Computed values

PBE predicts that VMoGe4 (space group P21/m) (-2% uniaxial strain along [100]) has an electronic density of states near the Fermi level (within about 0.4 eV) of 0.460 states/eV per atom, an energy relative to the unstrained structure of 4.019 meV per atom and a uniaxial normal stress (compression negative) of -4.185 GPa.